{"compound": "Ir(111), with a quarter layer of O in fcc hollows (2×2)", "system": "F atom (in C4F5; bonded to C; F-C 1.37 Å; one of 4 alike) of reacted hexafluorobutadiene (split into F (on Ir) and C4F5 (on Ir and O)), coverage 0.98 per nm²", "method": "PBEsol ΔSCF on r2SCAN+rVV10 geometries", "remark": "its lab check passed, but had no case like this; other products may be lower", "core-level F 1s binding energy (from the Fermi level, calibrated to one measured line) [eV]": 685.24}
{"compound": "gaseous InMe3(NHMe2)", "system": "name: (dimethylamine)trimethylindium", "method": "PBE0-D3(BJ)//ωB97X-D3(BJ)", "remark": "not checked against measurements", "vertical ionization energy [eV]": 8.14, "adiabatic ionization energy [eV]": 7.23}
{"compound": "Mo-segregated Ru(0001)/TaN(0001) coincidence interface, with TaN in the WC prototype and Ta-terminated", "system": "Γ = 1/1.01 atoms/nm², 16:13 interface supercell, twisted by 13.9°, TaN lattice strained 2.2% and 2.2%", "method": "RPBE", "remark": "the same calculation in r2SCAN missed its lab check; an idealized interface, with no sites tried inside the TaN; the conductor would break within itself first", "Rice-Wang change in the work of separation per solute atom (negative if embrittling) (solute on the TaN fracture surface) [eV]": 0.88}
{"compound": "a free-standing (100) film of 12 cation layers cut from polar orthorhombic (Pca21) HfO2", "system": "polar axis c, bare", "method": "r2SCAN+rVV10", "remark": "not checked against measurements; the k-mesh can miss a band edge", "ionisation energy (mean of both faces) [eV]": 7.67, "electron affinity (mean of both faces) [eV]": 3.38, "computed band gap (counting any surface states) [eV]": 4.3}
{"compound": "single Cu adatom on a pseudomorphic Cu overlayer one atomic layer thick on Ta(110)", "method": "r2SCAN+rVV10", "remark": "not checked against measurements; the search for paths was incomplete; the adatom is metastable, as it's lower once it enters or rearranges the surface; a saddle lies slightly off the traced path; the adatom is partly embedded, or the surface buckles under it; the added element's arrangement is assumed", "hopping diffusion barrier in the easiest direction [eV]": 0.105, "barrier for exchange with a surface atom [eV]": 0.043}
{"compound": "diamond cubic elemental silicon", "space_group": "Fd-3m", "system": "defect pair of oxygen in an interstitial position and nitrogen in an interstitial position (Oᵢ–Nᵢ), charge 0, spin 1/2, about Cs symmetry, nucleus: O with 2 Si at 1.64 to 1.66 Å, part of the defect, 2.87 Å from the atom with the most spin", "method": "DD-PBE0 on HSE06 geometries", "remark": "this charge is never the stable one", "isotropic ¹⁷O hyperfine coupling a [MHz]": -13.5, "axial ¹⁷O hyperfine coupling b (A∥ = a + 2b) [MHz]": -0.27, "quadrupole coupling eQVzz/h of ¹⁷O [MHz]": -4.82, "net spin on the atom (in its Voronoi cell) [electrons]": 0.014}
{"compound": "TaPd₂", "space_group": "Immm", "system": "(100) single crystal, in-plane transport perpendicular to [010], fully diffuse surface scattering (p = 0)", "method": "r2SCAN + a Boltzmann size-effect model", "remark": "not checked against measurements; its bulk resistivity comes from a calculation that missed its lab check", "thin-film resistivity at 295 K (5 nm thick) [μΩ cm]": 44.7, "thin-film resistivity at 295 K (10 nm thick) [μΩ cm]": 38.3, "thin-film resistivity at 295 K (20 nm thick) [μΩ cm]": 34.4}
{"compound": "isolated ruthenium adatom on the (111) surface of copper subjected to 3% tensile biaxial strain", "method": "PBEsol", "remark": "the same calculation in r2SCAN+rVV10 missed its lab check on metal adatoms", "adsorption energy from the free atom (negative if bound) [eV]": -3.884}